First-principles data

| Formula | System | Functional | Remark | Fermi contact coupling A<sub>iso</sub> of ¹⁷O [MHz] | ¹⁷O hyperfine principal value (smallest in magnitude) [MHz] | Intermediate-magnitude ¹⁷O A-tensor principal component [MHz] | Oxygen-17 principal hyperfine parameter A of largest magnitude [MHz] |
|---|---|---|---|---|---|---|---|
| amorphous InGaZnO<sub>4</sub> with a low mass density of 5.24 g cm⁻³ | O atom (neighbours Zn at 2.06 Å (which has 4 O), In at 2.16 Å (5 O), In at 2.21 Å (3 O), In at 2.22 Å (5 O); 3.08 Å from the defect) at an O vacancy holding one H (charge 0; as H on metal; the missing O was bonded to 2 In and 1 Ga; nearest metals Ga at 1.9 Å, In at 2.3 Å, In at 2.4 Å, In at 2.9 Å and Ga at 3.2 Å) | r2SCAN | not checked against measurements; a learned potential made the glass; this form is never the stable one in HSE06 | -126 | -112 | -113 | -154 |